First-principles data

Calculations on the reaction Si2Cl6* → SiCl2SiCl3* + Cl* on Ni/Si-terminated NiSi(111) precovered with 1.9 (Cp) per nm² (1.54 nm² cell) with RPBE//rev-vdW-DF2 (remark: the reactant is unbound in this method, so this means little) yield an activation barrier from the adsorbed reactant of 1.04 eV. Calculations on the reaction IrCp(CO)2* → Ir(cyclo[CCHCHCHCH])(CO)2* + H* on Ir(111) precovered with 5.6 CO per nm² (supercell area of 1.61 nm²) with RPBE//rev-vdW-DF2 (remark: an adsorbate's ring lies on the surface, and has nearly left its metal; the reactant is unbound in this method, so this means little) yield an activation barrier from the adsorbed reactant of 0.61 eV. Calculations on the reaction Hf(NH3)CpCl3* → Hf(NH3)CpCl2* + Cl* on Hf/N-terminated HfN(100) with RPBE//rev-vdW-DF2 (remark: an adsorbate's ring lies on the surface, and has nearly left its metal) yield an activation barrier from the adsorbed reactant of 0.65 eV. Calculations on dissociation of adsorbed CCHCHCC into adsorbed CHCHC and C2 on Al/Cu-terminated η2-CuAl(001) (axis setting b < c < a) with RPBE//rev-vdW-DF2 yield an activation barrier from the adsorbed reactant of 2.07 eV. With rev-vdW-DF2, we obtain for the reaction Al(CH3)2(Cp)* → Al(CH3)(Cp)* + CH3* on Al-terminated Ni2Al3(10-11) (remark: this method missed its lab check; an adsorbate's ring lies on the surface, and has nearly left its metal) an activation barrier from the adsorbed reactant of 0.52 eV. With optB88-vdW//rev-vdW-DF2, we obtain for the reaction SiCl2CH3* → CH3* + SiCl2* on Co/Si-terminated CoSi2(110) (remark: the same calculation in rev-vdW-DF2 missed its lab check) an activation barrier from the adsorbed reactant of 1.04 eV. Calculations on the breakup of surface-bound Mo(C<sub>6</sub>H<sub>6</sub>)<sub>2</sub> into adsorbed Mo(C<sub>6</sub>H<sub>6</sub>) and C<sub>6</sub>H<sub>6</sub> fragments on the (110) face of molybdenum already carrying 9.1 NH per square nanometer (supercell area of 1.75 nm²) with optB88-vdW//rev-vdW-DF2 (remark: the same calculation in rev-vdW-DF2 missed its lab check on clean surfaces' barriers; the layer rearranges into a higher form than its reference, and a lower one may exist; the layer has a lower arrangement that the search missed; the barrier may be too high, as the path starts above the reactants' lowest state; the saddle has no imaginary mode on a rigid slab; DFT didn't follow the whole path) yield an activation barrier from the adsorbed reactant of 1.06 eV. With optB88-vdW//rev-vdW-DF2, we obtain for the reaction Ni(acac)2* → Ni(acac)* + acac* on Al/Ni-terminated NiAl(110) precovered with 11.0 H per nm² (1.64 nm² cell, acac: acetylacetonate) (remark: the same calculation in rev-vdW-DF2 missed its lab check on clean surfaces' barriers; the saddle has no imaginary mode on a rigid slab; DFT didn't follow the whole path; the saddle is mainly another motion than the bond's breaking) an activation barrier from the adsorbed reactant of 0.36 eV and an energy of the transition state relative to the gas-phase reactant of -1.67 eV. Calculations on SiH<sub>2</sub>CH<sub>3</sub>(ads) → CH<sub>3</sub>(ads) + SiH<sub>2</sub>(ads) on Mo/Si-terminated t-MoSi<sub>2</sub>(110) with r²SCAN+rVV10//rev-vdW-DF2 (remark: the same calculation in rev-vdW-DF2 missed its lab check) yield an activation barrier from the adsorbed reactant of 1.13 eV. With optB88-vdW//rev-vdW-DF2, we obtain for TiCl<sub>4</sub>(ads) → TiCl<sub>3</sub>(ads) + Cl(ads) on C54 TiSi<sub>2</sub>(111) (Si termination, CH<sub>3</sub> precoverage 8.8 nm⁻²) (supercell area of 1.36 nm²) (remark: the same calculation in rev-vdW-DF2 missed its lab check on clean surfaces' barriers; the surface itself rearranges; an adsorbed state may be short-lived; may include a further rebuilding of the surface) an activation barrier from the adsorbed reactant of 1.65 eV. With r²SCAN+rVV10//rev-vdW-DF2, we obtain for the reaction Hf(CH3O)* → Hf* + CH3O* on Si-terminated HfSi(210) (axes b < c < a) (remark: the same calculation in rev-vdW-DF2 missed its lab check; the saddle has no imaginary mode on a rigid slab) an activation barrier from the adsorbed reactant of 1.58 eV. With r²SCAN+rVV10//rev-vdW-DF2, we obtain for the CH<sub>3</sub>CH* → CH<sub>2</sub>CH* + H* step on Al-terminated D0₂₃-ZrAl<sub>3</sub>(110) (remark: the same calculation in rev-vdW-DF2 missed its lab check) an activation barrier from the adsorbed reactant of 1.24 eV. Calculations on SiCl<sub>2</sub>OCH<sub>3</sub>* dissociation to CH<sub>3</sub>O* and SiCl<sub>2</sub>* on the Si termination of ZrSi<sub>2</sub>(021) (c < a < b setting) with RPBE//rev-vdW-DF2 yield an activation barrier from the adsorbed reactant of 1.29 eV. Calculations on loss of a C atom from CH<sub>2</sub>C* to the Si/Ti-terminated Ti<sub>5</sub>Si<sub>3</sub>(0001) surface, leaving CH<sub>2</sub>* + C* with RPBE//rev-vdW-DF2 (remark: the program warned about an electronic state; an adsorbed atom has sunk below the surface) yield an activation barrier from the adsorbed reactant of 0.12 eV. Calculations on the reaction Ru(Me-amd)2(CO)2* → Ru(Me-amd)2(CO)* + CO* on Ru(0001) precovered with 13.2 Al per nm² (1.59 nm² cell, Me-amd: N,N'-dimethylacetamidinate) with rev-vdW-DF2 (remark: this method missed its lab check on clean surfaces' barriers; the surface itself rearranges; the search may have missed a lower arrangement of the layer) yield an activation barrier from the adsorbed reactant of 1.47 eV and an energy of the transition state relative to the gas-phase reactant of -0.36 eV. Calculations on the Al(C<sub>2</sub>H<sub>5</sub>)<sub>3</sub>Cl* → Al(C<sub>2</sub>H<sub>5</sub>)<sub>3</sub>* + Cl* step on a θ-CuAl<sub>2</sub>(101) slab with mixed Al/Cu termination with rev-vdW-DF2 (remark: this method missed its lab check; only an estimate, as no saddle converged) yield an activation barrier from the adsorbed reactant of 0.28 eV. Calculations on the surface reaction AlO(ads) → Al(ads) + O(ads) on Al/Ru-terminated RuAl(110) with optB88-vdW//rev-vdW-DF2 (remark: the same calculation in rev-vdW-DF2 missed its lab check) yield an activation barrier from the adsorbed reactant of 0.24 eV. Calculations on RhF<sub>6</sub>* → RhF<sub>5</sub>* + F* on Rh(111) precovered with 7.9 CO/nm² (supercell area of 1.01 nm²) with rev-vdW-DF2 (remark: this method missed its lab check on clean surfaces' barriers) yield an activation barrier from the adsorbed reactant of 0.74 eV. With rev-vdW-DF2, we obtain for decomposition of surface-bound SiH<sub>3</sub>OC(CH<sub>3</sub>)(CHC(CH<sub>3</sub>)(O)) to adsorbed acetylacetonate and adsorbed SiH<sub>3</sub> on platinum (111) (acac: acetylacetonate) (remark: this method missed its lab check; a lower, chelated state may have been missed; the path may rise further; it probably has a faster way to split; only an estimate, as no saddle converged; further bonds break past the saddle) an activation barrier from the adsorbed reactant of 0.01 eV. Calculations on the reaction Nb(CH3)3Cl2* → Nb(CH3)2Cl2* + CH3* on Si-terminated NbSi2(10-12) precovered with 3.3 N(CH3)2 per nm² (1.53 nm² cell) with optB88-vdW//rev-vdW-DF2 (remark: the same calculation in rev-vdW-DF2 missed its lab check on clean surfaces' barriers; the layer rearranges into a higher form than its reference, and a lower one may exist; the search may have missed a lower arrangement of the layer) yield an activation barrier from the adsorbed reactant of 0.21 eV, an energy of the transition state relative to the gas-phase reactant of -0.55 eV and an energy of the transition state less that on the clean surface, both relative to the gas of 0.85 eV. With r²SCAN+rVV10//rev-vdW-DF2, we obtain for the reaction AlI3* → AlI2* + I* on Al/Sc-terminated Al3Sc(111) precovered with 2.5 Me-amd per nm² (2.03 nm² cell, Me-amd: N,N'-dimethylacetamidinate) (remark: the same calculation in rev-vdW-DF2 missed its lab check on clean surfaces' barriers; an adsorbed state may be short-lived; it may split as it lands) an activation barrier from the adsorbed reactant of 0.11 eV. Calculations on the reaction SiHCl3* → SiHCl2* + Cl* on Si-terminated Mo3Si(110) precovered with 3.0 CO per nm² (1.35 nm² cell) with rev-vdW-DF2 (remark: this method missed its lab check on clean surfaces' barriers; DFT didn't follow the whole path) yield an activation barrier from the adsorbed reactant of 0.10 eV and a reverse activation barrier from the separately adsorbed products of 1.03 eV.